DFT results

KC2N2I in C2/m, boron-on-carbon substitution, 1 out of 8
functional: vdW-DF-cx
total magnetization of the cell: 1 Bohr magnetons
max. atomic spin moment m_s: 0.372 Bohr magnetons

La2PdO2 in I4/mmm, gadolinium-on-lanthanum substitution, 1 out of 10
functional: HISS
remark: doubtful
total magnetization of the cell: 7.5 Bohr magnetons
max. atomic spin moment m_s: 6.944 Bohr magnetons